Computed values

We ran DFT (PBEsol) on ZnBi2SnO6 (space group R3, No. 146) and found that its elastic Debye temperature θ_D is 269.1 K.
When KRbInAgCl6 (space group F-43m, No. 216) is calculated with r2SCAN meta-GGA, the electron effective mass is 0.30 m₀.
When CrCoCl6 (space group R3, No. 146) is calculated with rev-vdW-DF2, the net magnetization is 0.38 μ_B/atom.
We ran DFT-LDA on K3MoF6 (space group Fm-3m, No. 225) (at 15 GPa) and found that its net magnetization is 0.30 μ_B/atom.
We ran HSE06@PBE on GeSiO4 (space group P21, No. 4) and found that its theoretical lowest direct bandgap is 6.104 eV.
When FeNiBi2 (space group Cmmm, No. 65) (uniaxially strained by +1.2% along [100]) is calculated with DFT (PBEsol), the DOS within ~0.4 eV of E_F is 0.849 states/eV per atom, the electron spin polarization in an energy window around E_F is -31.47 %, the maximum site-projected spin moment is 2.397 Bohr magnetons, the E_strain is 0.764 meV atom⁻¹ and the uniaxial normal stress (compression negative) is 1.085 GPa.
We ran DFT (PBE) on TiW (space group Cmmm, No. 65) (remark: without LO-TO splitting) and found that its highest optical phonon frequency at Γ is 230 cm^-1.
When HfZrN2 (space group P-6m2, No. 187) is calculated with DFT-LDA, the DOS within ~0.2 eV of E_F is 0.273 states/eV per atom and the average v_F is 5.927 10⁵ m/s.